r²SCAN predicts that La2Ni3 on ZnO(10-10) has an interface energy of -2.44 J/m².
r2SCAN+rVV10 predicts that the ZnSe(110) [F-43m]/WSe2(0001) [P6_3/mmc] interface has a separation work of 0.24 J/m², a shortest nearest-neighbor distance across the interface of 3.52 Å and an interface dipole of 0.07 eV.
r2SCAN with hybrid band edges gives a 4H-SiC channel with a La0.8Mg0.2O1.4 dielectric (remark: a learned potential made the glass; this method failed a lab check: barrier for electrons) a conduction band lineup (La0.8Mg0.2O1.4 measured from 4H-SiC) of 0.03 eV.
HSE06+SOC gives the Ge–ZnxMg1−xS (x = 0.1875) heterointerface, pseudomorphic on GaAs(110) a valence band lineup (Ge measured from Zn0.1875Mg0.8125S) of 2.991 eV, a theoretical band gap Eg of Ge of 0.711 eV and a theoretical band gap Eg of Zn0.1875Mg0.8125S of 4.107 eV.